Calculated properties

Crystal, Symmetry, Case, Theory, Remark, Result
1T-niobium(IV) selenide, -, -1.2% [112̄0] uniaxial strain, r²SCAN+D3(BJ), -, mean density of states in a window of roughly ±0.2 eV centred on E_F 0.572 states/eV per atom; mean Fermi velocity ⟨v_F⟩ 4.749 10⁵ m/s; energy difference ΔE with respect to the unstrained lattice 1.146 meV per atom; axial stress under uniaxial loading (tensile positive) -1.487 GPa
TiSnTeS₃, -, atomically thin sheet, GGA-PBEsol, -, mean density of states in a window of roughly ±0.2 eV centred on E_F 0.202 states/eV per atom
TiW₃C₂N₂, "P3m1, trigonal", -, HSE, -, mean density of states in a window of roughly ±0.2 eV centred on E_F 0.216 states/eV per atom; spin polarization ratio near the Fermi energy -4.03 %; largest atomic spin magnetic moment 0.526 μB
Ta₂MnRu₃, "P4/mmm, tetragonal", -, r²SCAN, -, mean density of states in a window of roughly ±0.2 eV centred on E_F 0.373 states/eV per atom; spin polarization ratio near the Fermi energy 14.53 %; largest atomic spin magnetic moment 3.973 μB
Y₂Mn₃CoGe₄, "P4̄m2, tetragonal", -, r²SCAN, -, mean density of states in a window of roughly ±0.2 eV centred on E_F 0.530 states/eV per atom; spin polarization ratio near the Fermi energy -43.89 %; largest atomic spin magnetic moment 3.784 μB
BaZn₂Bi₂, "I4/mmm, tetragonal", "+1.5% [110] uniaxial strain, lateral dimensions fixed", BEEF-vdW, -, mean density of states in a window of roughly ±0.2 eV centred on E_F 0.288 states/eV per atom; axial stress under uniaxial loading (tensile positive) 0.667 GPa
FeRu4In5, P4/mmm, on the lattice of FeCo4In5, GGA-PBEsol, -, mean density of states in a window of roughly ±0.2 eV centred on E_F 1.045 states/eV per atom; spin polarization ratio near the Fermi energy -27.09 %; largest atomic spin magnetic moment 1.752 μB
cubic Laves phase Ni₂Gd, -, -, GGA-PBEsol, -, mean density of states in a window of roughly ±0.2 eV centred on E_F 0.484 states/eV per atom; spin polarization ratio near the Fermi energy -1.20 %; largest atomic spin magnetic moment 6.797 μB
TiMo₂TaSi₄, "Pmm2, orthorhombic", +1.2% biaxial strain parallel to (100), HSE, doubtful, mean density of states in a window of roughly ±0.2 eV centred on E_F 0.265 states/eV per atom
Fe₃Cd₂B₂, "Cmmm, orthorhombic", at the lattice parameters of Fe₃Al₂B₂, GGA-PBEsol, -, mean density of states in a window of roughly ±0.2 eV centred on E_F 0.582 states/eV per atom; spin polarization ratio near the Fermi energy -24.82 %; largest atomic spin magnetic moment 2.197 μB
Y₃Fe₂Au, "P4/mmm, tetragonal", -, r²SCAN, -, mean density of states in a window of roughly ±0.2 eV centred on E_F 0.671 states/eV per atom; spin polarization ratio near the Fermi energy -11.64 %; largest atomic spin magnetic moment 2.559 μB
TaNbRuCo₃, "R3m, rhombohedral", +0.8% biaxial strain parallel to (112̄0), GGA-PBEsol, -, mean density of states in a window of roughly ±0.2 eV centred on E_F 1.478 states/eV per atom; spin polarization ratio near the Fermi energy -1.52 %; largest atomic spin magnetic moment 0.168 μB; energy difference ΔE with respect to the unstrained lattice 2.060 meV per atom; average in-plane stress (σ_xx + σ_yy)/2 (tensile > 0) 3.677 GPa